The recoil ejection of AlCl from the surface of α-phase Al₂O₃(0001), bare before modification, O replaced by 2 Cl, 2.9 per nm² (kick along the outward normal to the group fragment of 1 Al and 1 Cl as a whole, which has 2 Al-O and 2 Al-Cl bonds to the surface and whose Al lies 1.64 Å below the highest atom, 1.37 nm² cell at 0 K, one trajectory after a recoil of 9.496 eV, the departing fragment being the kicked atoms with any ligands that hung on them, less any that have broken away) was studied in r2SCAN molecular dynamics (remark: may be off, as the trajectory didn't conserve energy well), where its force opposing the fragment's departure at 104.2 fs equals 0.49 eV/Å, its force opposing the fragment's departure at 127.23 fs equals -0.42 eV/Å and its force opposing the fragment's departure at 149.17 fs equals 3.96 eV/Å.
The recoil ejection of Hf from the surface of fluorinated m-HfO₂ (001) with bridging F at 7.6 per nm² (kick 50° from the outward normal at a random open azimuth to the Hf atom, which has 4 Hf-O and 2 Hf-F bonds to the surface and lies 1.13 Å below the highest atom, 1.06 nm² cell at 0 K, one trajectory after a recoil of 36.23 eV, the departing fragment being the kicked atoms with any ligands that hung on them, less any that have broken away) was studied in r2SCAN molecular dynamics (remark: may be off, as the trajectory didn't conserve energy well), where its force opposing the fragment's departure at 117.59 fs equals 6.68 eV/Å, its force opposing the fragment's departure at 152.63 fs equals 4.34 eV/Å and its force opposing the fragment's departure at 193.41 fs equals -0.10 eV/Å.
The recoil ejection of SiF from the surface of a-Si₃N₄ with NH₂ and NH (reconstructed) + 0.9 HF nm⁻² (E_recoil = 17.08 eV applied to SiF as a whole along the outward surface normal, 3 Si-N surface bonds, Si 2.60 Å below the topmost atom, 1.16 nm² cell, 0 K, single trajectory, desorbing fragment = kicked atoms and any ligands dragged along, minus those lost) was studied in r2SCAN molecular dynamics (remark: a learned potential made the glass), where its force opposing the fragment's departure at 6.48 fs equals 7.55 eV/Å, its force opposing the fragment's departure at 13.16 fs equals 8.51 eV/Å, its force opposing the fragment's departure at 21.65 fs equals 7.56 eV/Å, its force opposing the fragment's departure at 33.05 fs equals 5.75 eV/Å, its force opposing the fragment's departure at 49.48 fs equals 1.20 eV/Å and its force opposing the fragment's departure at 67.75 fs equals 0.17 eV/Å.
The recoil ejection of ZrBr3 from the surface of initially bare monoclinic ZrO2(-111), then modified (O replaced by 2 Br: 6.8 per nm²) (kick along the outward normal to the group ZrBr3 as a whole, which has 3 Zr-Br bonds to the surface and whose Zr lies 2.12 Å below the highest atom, 1.33 nm² cell at 0 K, one trajectory after a recoil of 2.348 eV, the departing fragment being the kicked atoms with any ligands that hung on them, less any that have broken away) was studied in r2SCAN molecular dynamics (remark: may be off, as the trajectory didn't conserve energy well), where its force opposing the fragment's departure at 545.03 fs equals -0.06 eV/Å and its force opposing the fragment's departure at 701.02 fs equals 0.07 eV/Å.
The recoil ejection of SiCl(OH) from the surface of reconstructed OH-terminated amorphous SiO₂ surface with 1.4 HCl/nm² added (E_recoil = 17.84 eV applied to SiCl(OH) as a whole along the outward surface normal, 2 Si-O surface bonds, Si 2.65 Å below the topmost atom, 1.45 nm² cell, 0 K, single trajectory, desorbing fragment = kicked atoms and any ligands dragged along, minus those lost) was studied in r2SCAN molecular dynamics (remark: may be off, as the trajectory didn't conserve energy well; a learned potential made the glass), where its force opposing the fragment's departure at 170.2 fs equals 1.29 eV/Å.
Within r2SCAN molecular dynamics, the recoil ejection of GaBr from the surface of reconstructed amorphous InGaZnO₄ with OH, then OH replaced by Br at 5.2 per nm² (kick along the outward normal to the group GaBr as a whole with ligands that it shared with its neighbours, which has 4 Ga-O and 1 Br-In bonds to the surface and whose Ga lies 2.33 Å below the highest atom, 1.16 nm² cell at 0 K, one trajectory after a recoil of 16.91 eV, the departing fragment being the kicked atoms with any ligands that hung on them, less any that have broken away) (remark: a learned potential made the glass) is found to have a force opposing the fragment's departure at 11.8 fs of 5.94 eV/Å, a force opposing the fragment's departure at 23.8 fs of 4.64 eV/Å, a force opposing the fragment's departure at 37.3 fs of 3.70 eV/Å, a force opposing the fragment's departure at 50.8 fs of -0.76 eV/Å, a force opposing the fragment's departure at 65.8 fs of 2.59 eV/Å and a force opposing the fragment's departure at 80.8 fs of 5.42 eV/Å.